Computed values

1. amorphous Si3N4 with 4.3 NH2 and 4.3 NH per nm², reaction N-H* + Hf(NEtMe)4 → N-Hf(NEtMe)3* + HNEtMe (Hf(NEtMe)4 = tetrakis(ethylmethylamido)hafnium) at a full inhibitor layer of acetic acid (bound by AcOH + NH2* → C2H3O2* + NH3; 4.3 per nm²), less one molecule per cell,, 1.16 nm² cell, gas at 10 Pa: transition-state theory on rev-vdW-DF2//r2SCAN+rVV10 (remark: not checked against measurements; crowded by its periodic images; its edge-sharing tetrahedra may be unusually reactive; one patch of a glass that a learned potential made; the slab has a lower form; with estimated vibrations) Arrhenius parameter E_a for the rate constant from the adsorbed state at 250 °C 1.28 eV, common logarithm of the forward reaction rate coefficient (per second, from the adsorbed state) at 250 °C 0.7
2. MoOCl4 on the Mo/Si-terminated (110) surface of tetragonal MoSi2: detailed balance with unit sticking on RPBE//rev-vdW-DF2 (remark: the same calculation in rev-vdW-DF2 missed its lab check on binding energies) lg(k_des/s⁻¹) at T = 200 °C -13.8, lg(k_des/s⁻¹) at T = 300 °C -8.4, lg(k_des/s⁻¹) at T = 400 °C -4.5